crystal; space group; system; functional; remark; result
Pb4Sn2Mg2Te7S; P1; -; HSE06 hybrid DFT; -; volume 31 Å3/atom
NiV2S4; C2/m; (010) surface, 4.8 Å film; DFT-LDA; doubtful: it includes the strain energy of another functional's geometry; surface energy σ 1.0 J/m^2
Ag3Zn3Al; P6_3/m, #176; (0001) slab, film thickness 8.9 Å; GGA-PBEsol; doubtful; electronic density of states near the Fermi level (within about 0.2 eV) 0.312 states/eV per atom
CaRuAsF; P4/nmm, #129; -; PET-MAD-S 1.6 (machine-learned potential); -; "isotropic shear modulus μ (Hill approximation) 44.17 GPa; modulus of elasticity (Hill average) 112.9 GPa; elastic modulus C11 165.7 GPa; elastic modulus C12 72.54 GPa; elastic modulus C13 52.86 GPa; elastic modulus C33 103.7 GPa"
Sc2CuGa2; P4/mbm; neutral Ga vacancy, 30-atom cell; r²SCAN+rVV10; -; electronic density of states near the Fermi level (within about 0.4 eV) 0.595 states/eV per atom
SrPbH6; R-3, #148; -; SevenNet-l3i5 (machine-learned potential); doubtful; volume 11 Å3/atom
Zr2Ta2MoC5; C2/m; -; MGGAC; -; electronic density of states near the Fermi level (within about 0.4 eV) 0.267 states/eV per atom
Cd3Zn2Se2Te3; Imm2, #44; -; GGA-PBEsol; -; "S-wave velocity of the polycrystalline material 1.740 km s⁻¹; Debye temperature from elastic constants 189.2 K"
SrLa2S2F4; I4/mmm; (100) surface, 4.0 Å film; MS0; -; E_vac − E_CBM 1.8 eV
Ta4NbCN4; P3m1, #156; -; LAK; -; electronic density of states near the Fermi level (within about 0.4 eV) 0.298 states/eV per atom
TaPtSe2Te2; Pm, #6; two-dimensional structure, number of layers: 1; r²SCAN+D3(BJ); -; E_form -0.4 eV/atom
NbW3Si8; P4/mmm; neutral Si vacancy (site 4 of 4), 48-atom cell, from the pure elements; HSE06 hybrid DFT; doubtful: it includes the strain energy of another functional's geometry; formation enthalpy 3.3 eV